r2SCAN+rVV10//rev-vdW-DF2 predicts that CHCHCCHC(ads) on Ni(111) (remark: the same calculation in rev-vdW-DF2 missed its lab check) has a ΔE_form (ref. CH4(g) and H2(g)) of 6.33 eV.
transition-state theory on HSE06-D3(BJ)//r2SCAN+rVV10 gives bis(ethylcyclopentadienyl)ruthenium adsorbed on a full inhibitor layer of pivalic acid (bound by tBuCOOH + OH* → C5H9O2* + H2O; 2.8 per nm²) on amorphous SiO2 with 4.1 OH/nm² (10 Pa gas pressure, 1.45 nm² cell) (remark: not checked against measurements; one patch of a glass that a learned potential made; the slab has a lower form; with estimated vibrations) a log10(θ) at adsorption-desorption equilibrium for the intact molecule, 250 °C, reactions ignored of -8.9.
r2SCAN+rVV10 predicts that the reaction Hf-O + H2 → Hf-H + H-O of one molecule with one Hf-O bond in amorphous phase of HfO2 (at one 1.91 Å bond picked for a low product, with the attacked Hf bonded to 6 O, and the leaving O to 2 Hf at an angle of 140° to the bond, at the transition state) (remark: a learned potential made the glass; other bonds change too; the attacked bond doesn't fully break) has a partial-Hessian imaginary frequency (remaining host atoms fixed) of 632 cm⁻¹, a Hf···O separation of the attacked centre and the leaving atom of 2.02 Å, a distance from the molecule-derived attacking H to the attacked Hf site of 2.41 Å, a r(attacking H···transferred H) of 1.00 Å and an O···H distance (leaving atom to transferred atom) of 1.20 Å.
HSE06-D3(BJ)//r2SCAN+rVV10 predicts that the reaction SiMe3(NMe2) → SiMe3* + NMe2* (dissociative adsorption) on clean InAs(110) (periodic surface cell, 1.57 nm²) (remark: r2SCAN+rVV10 missed its lab check on barriers) has a barrier height referenced to the adsorbed state of 1.56 eV, a saddle-point energy relative to the separated reactants of 0.33 eV, an activation energy of the reverse reaction of 0.92 eV and a ΔE‡_overall, largest rise from any state to a subsequent one of 1.56 eV.
ωB97X-D3(BJ) predicts that gaseous Cu(dmap)⁻ (doublet, anion of: (1-dimethylamino-2-propoxo)copper) has a Hirshfeld charge of the copper atom of -0.31 e, a Hirshfeld charge on the 1-dimethylamino-2-propoxo ligand of -0.69 e, a Cu Hirshfeld spin population of 0.86 and a Hirshfeld spin population on the 1-dimethylamino-2-propoxo ligand of 0.14.
LAK on r2SCAN geometries predicts that an O atom (bonded to 4 Ga; 2.65 Å from the defect) at an O vacancy holding one H (charge -1; as H on metal; the missing O was bonded to 3 Ga; nearest metals Ga at 1.7 Å, Ga at 1.9 Å, Ga at 2.2 Å, Ga at 2.7 Å and Ga at 3.2 Å) in Ga2O3 (amorphous) (remark: such values missed their lab check; a learned potential made the glass; metals trap two of the electrons, and in HSE06 such forms are almost never as stable as charge +1) has a ¹⁷O quadrupolar coupling constant C_Q of 3.00 MHz.
r2SCAN+rVV10 gives the reaction N-H* + Hf(NMe2)4 → N-Hf(NMe2)3* + HNMe2 (first ligand exchange) on amorphous Si3N4 with 4.3 NH2 and 4.3 NH per nm² (periodic surface cell, 1.16 nm²) (remark: not checked against measurements; a more strongly bound state lies off this path; one patch of a glass that a learned potential made) an adsorption energy before reaction, E(adsorbed) − E(separated) of -1.16 eV.
LDA predicts that Sc-doped wurtzite GaN with Sc on 25% of cation sites (no applied stress, one SQS realization with cell contents Ga36Sc12N48) has a lattice parameter a of 3.239 Å and a lattice constant c of 5.148 Å.
transition-state theory on optB88-vdW//r2SCAN+rVV10 predicts that the reaction HfCl4 → HfCl3* + Cl* at a full inhibitor layer of benzaldehyde (bound by benzaldehyde → C7H5O* + ½ H2; 2.0 per nm²), less one molecule per cell, on bare tungsten(110) (10 Pa gas pressure, 1.48 nm² cell) (remark: not checked against measurements; with estimated vibrations) has a base-10 logarithm of the unimolecular rate constant from the adsorbed state in s⁻¹ at 250 °C of 11.6.
r²SCAN predicts that Rh (Fm-3m) (in shear on (110) along [001], other stresses relaxed) (remark: run without spin, though a magnetic state lies lower at the highest stress) has a ΔV/V0 at shear strain γ = 1.4% of 0.0 %, a ΔV/V0 at shear strain γ = 3.5% of 0.1 %, a ΔV/V0 at shear strain γ = 7% of 0.5 % and a ΔV/V0 at shear strain γ = 10.5% of 1.1 %.
HSE06 ΔSCF on r2SCAN geometries predicts that an In atom (with a share of the trapped electrons; neighbours O at 2.17 and 2.23 Å; nearest metal Ga at 3.01 Å; 3.64 Å from the defect) at an O vacancy holding one H (charge -1; as H on metal; the missing O was bonded to 1 In and 2 Ga; nearest metals Ga at 1.8 Å, In at 2.1 Å, Ga at 2.7 Å, In at 3.2 Å and Zn at 3.3 Å) in amorphous mixed oxide of indium, gallium and zinc in the atomic proportions 2:1:1 (remark: not checked against measurements; a learned potential made the glass; it may ionize in a larger cell; metals trap two of the electrons, and in HSE06 such forms are almost never as stable as charge +1; includes a lasting rearrangement of the glass; without the cell's charged background, about 0.2 eV higher per unit of positive charge) has an indium 3d core-level binding energy minus its mean value in the film without defects of -0.94 eV.
PBEsol ΔSCF on r2SCAN+rVV10 geometries predicts that a B atom (in a molecule with no bond to the surface; bonded to 4 H and B; one of 2 alike) of intact adsorbed B2H6 on clean amorphous InGaZnO4 surface (adsorbed at a surface density of 0.86 × 10¹⁴ per cm²) (remark: not checked against measurements; one small patch, and a learned potential made the glass; at best metastable, as a reacted form is lower) has a ΔBE(B 1s) vs. B bonded to 4 H and B in B2H6(g) of -0.58 eV.
r2SCAN + Landauer transport predicts that a (113) twin boundary containing interstitial O atoms in TiSi2 (Strukturbericht C54) (1.4 solute atoms nm⁻², cell setting with a shortest and c longest) (remark: this method missed its lab check on pure metals' clean boundaries; may not be converged) has an additional specific resistance due to the solute of 0.25 fΩ m², a specific resistance of 1.92 fΩ m², a mean reflection coefficient for electrons of 53.6 % and a Landauer G/A of 0.2789 ×10¹⁵ S/m².
HSE06-D3(BJ)//r2SCAN+rVV10 predicts that the reaction Ga(CH3)2* → GaCH3* + CH3* (decomposition of an adsorbed fragment; the group's CH3 moves to a surface Si atom that is three or more bonds from its site, and its Ga atom bonds to a surface Si atom that is two bonds from its site) at the two atoms of one dimer (Si-Ga(CH3)2 and Si-CH3) on clean Si(001)-(2×1) apart from the reaction site (periodic surface cell, 2.36 nm²) (remark: not checked against measurements; a state with two lone dangling bonds may have a lower, spin-polarized form) has a reaction energy (ΔE_rxn) of -1.14 eV.
PBEsol (partly with r2SCAN force constants) + T-matrix and Boltzmann transport gives sulfur substituting for carbon in 4H-SiC (4H phase, 1×10²⁰ cm⁻³ defects on C h sites, charge state +2, without free-carrier scattering) (remark: the same calculation in r2SCAN missed its lab check on dopants that give free carriers; the defect's scattering is probably a little low) a mean phonon scattering rate at 2 THz due solely to defect-induced IFC changes of 0.041 ns⁻¹, a mean phonon scattering rate at 3 THz due solely to defect-induced IFC changes of 0.23 ns⁻¹, a mean phonon scattering rate at 4 THz due solely to defect-induced IFC changes of 0.85 ns⁻¹, a mean phonon scattering rate at 6 THz due solely to defect-induced IFC changes of 8.3 ns⁻¹, a mean phonon scattering rate at 8 THz due solely to defect-induced IFC changes of 85 ns⁻¹ and a mean phonon scattering rate at 12 THz due solely to defect-induced IFC changes of 44 ns⁻¹.
CCSD(T)//ωB97X-D3(BJ) gives the gas-phase reaction CH3CH2SH + cyclo[NHSiH2NHSiH2] → CH3CH2SSiH2NHSiH2NH2 (second reactant: a molecular model of a silazane ring of two Si; surface modeled: silicon nitride) (remark: not checked against measurements; a structure keeps a stray imaginary mode) a reaction enthalpy ΔHr (298 K) of -89.8 kJ/mol.
r2SCAN ΔSCF on r2SCAN+rVV10 geometries predicts that a C atom (bonded to O and Mo; one of 5 alike) of intact adsorbed Mo(CO)6 on bare TiN(100) (coverage 0.86 per nm²) (remark: its lab check passed, but had no case like this; a charge-transfer final state, so the main line may lie higher) has a BE(C 1s) relative to the Fermi edge with single-line experimental calibration of 286.56 eV.
r2SCAN+rVV10 gives one Kr atom in amorphous ZrO2 (at one cell's bottleneck, in a ring of 5 Zr and 5 O atoms, centred 1.79 Å from the nearest atom of the undisturbed glass, closest contact Kr to O 2.52 Å, at the transition state) (remark: a learned potential made the glass; bonds of the glass change; a lower path may be missing) a Bader effective charge of krypton of 0.01 e, a maximum host-atom displacement of 3.04 Å, an energy cost of deforming the glass of 4.16 eV and a residual network strain energy once the penetrant is removed of 2.97 eV.
r²SCAN predicts that Mg-doped layered hexagonal ZnO (50% of cation sites, layers held flat) (epitaxial constraint: wurtzite-phase (0001), biaxial strain 0%, single quasirandom configuration, Zn24Mg24O48) (remark: not checked against measurements) has a total energy difference with respect to the wurtzite-phase film of 177.3 meV per formula unit.
ωB97M-V//ωB97X-D3(BJ) gives gaseous SiH(NCO) (name: hydrido(isocyanato)silicon) a spin multiplicity of the lowest electronic state of 1.
rev-vdW-DF2 gives CH3C(CH2)(CH3)NH2(ads) → CH3C(CH)(CH3)NH2(ads) + H(ads) on the Cu(111) surface (remark: not checked against measurements) a surface reaction energy ΔE, each adsorbate in its own cell of 0.62 eV.
GGA-PBEsol gives Ca and Si co-doped wurtzite GaN (8.33% and 8.33% of cation sites, respectively) ((0001) thin film under -2% biaxial strain, one quasirandom Ga40Ca4Si4N48 supercell, monodomain state) (remark: not checked against measurements) an e33 of 0.45 C/m2, an e31 of -0.55 C/m2, an e15 of -0.46 C/m2 and a clamped-film piezoelectric coefficient e31,f of -0.69 C/m2.
ωB97M-V//ωB97X-D3(BJ) predicts that the gas-phase dissociative ionization e⁻ + Mo(C4H6)(CO)4 → Mo(CO)4 + 1,3-C4H6⁺ + 2 e⁻ (ligand: butadiene) (remark: not checked against measurements) has a 0 K thermochemical limit for the reaction of 10.89 eV.
rev-vdW-DF2 predicts that the SiHI adsorbate on the Si/Ti-terminated Ti5Si3(0001) facet (remark: the program warned about an electronic state) has a shortest Si-Ti distance (adsorbate Si, surface Ti) of 2.43 Å, a shortest H-Ti distance (adsorbate H, surface Ti) of 2.01 Å, a shortest I-Ti distance (adsorbate I, surface Ti) of 2.86 Å, a Si–H bond distance in the adsorbate of 1.58 Å and a Si–I bond distance in the adsorbate of 2.65 Å.
r2SCAN+rVV10 predicts that t-ZrO2 (space group P42/nmc) co-doped with 6.25% Y and 6.25% Sc on cation sites plus 3.12% compensating V_O per O site (no applied stress, one SQS realization with cell contents Zr28Y2Sc2O62) (remark: not checked against measurements) has a min(apc, bpc, cpc) of 5.102 Å, a length of the middle pseudocubic axis of 5.111 Å and a largest of the three pseudocubic cell lengths of 5.140 Å.
rev-vdW-DF2 gives the reaction CH3C(C)C(C)CH* → CH2C(C)C(C)CH* + H* on Ru(10-11) a C-H separation at the saddle point for the dissociating bond of 1.53 Å, an imaginary frequency of the transition state (magnitude, rigid slab) of 967 cm⁻¹, a net adsorbate charge at the transition state from Bader analysis of -1.52 e and a change in forward activation energy on including zero-point energy of -0.14 eV.
optB88-vdW//rev-vdW-DF2 predicts that the reaction Nb(CH3)2Cl2* → Nb(CH3)2Cl* + Cl* on Si-terminated NbSi2(10-12) (remark: this method puts whole depositions too far uphill; the surface itself rearranges) has a surface reaction energy ΔE, each adsorbate in its own cell of -0.33 eV.
r2SCAN-D4//PBE0-D3(BJ) gives the gas-phase reaction SiMe(OMe)3 → SiHMe(OMe)2 + HCHO (remark: not checked against measurements) a ΔrH(298 K) of 211.2 kJ/mol.
r2SCAN + T-matrix and Boltzmann transport gives lithium substituting for aluminum in zinc-blende AlAs (defect charge -2, carrier-phonon scattering not included) (remark: this method missed its lab check on dopants that give free carriers; the defect's scattering is probably a little low; the change in the bonds probably reaches beyond the atoms calculated) a phononic thermal conductivity at 300 K with 1 × 10¹⁷ defects per cubic centimeter of 100 W/(m K), a phononic thermal conductivity at 300 K with 1 × 10¹⁸ defects per cubic centimeter of 97.7 W/(m K), a κ_lat(300 K) at a defect concentration of 1×10¹⁹ cm⁻³ of 79.8 W/(m K), a lattice thermal conductivity κL (300 K, 1e20 defects/cm³) of 39.5 W/(m K) and a phononic thermal conductivity at 300 K with 1 × 10²¹ defects per cubic centimetre of 14.9 W/(m K).
TASK predicts that O vacancy with 2 added H atoms near the amorphous SiO2/amorphous InGaZnO4 interface (in the amorphous SiO2, 5.6 Å away from interface 1) (remark: one site in one model; shallow levels aren't counted; the passivant doesn't stay bonded at the defect; includes a wider rearrangement of the stack) has a preferred charge state for a Fermi level at the valence band top of amorphous InGaZnO4 of 4 e and a defect charge state with the Fermi level at the conduction band edge of amorphous InGaZnO4 of 2 e.
rev-vdW-DF2 gives conversion of adsorbed cyclo[CCCHCHCH] to adsorbed CHCHCHCC on NiSi(111) terminated by both Ni and Si (remark: this method missed its lab check; the surface itself rearranges) an Ea from the adsorbed reactant of 2.16 eV.
ωB97M-V//ωB97X-D3(BJ) gives the gas-phase DEA channel Sc(OH)3 + e⁻ → Sc(OH)2⁻ + OH (remark: not checked against measurements) a 0 K thermochemical limit for the reaction of 4.79 eV.